Calculated properties

Sc3As2Se (P63/mmc) (-3% uniaxial strain along [0001]) was studied in PET-OMat-S (machine-learned potential), where its E_strained − E_unstrained equals 6.710 meV per atom and its uniaxial stress (tension positive) equals -3.466 GPa.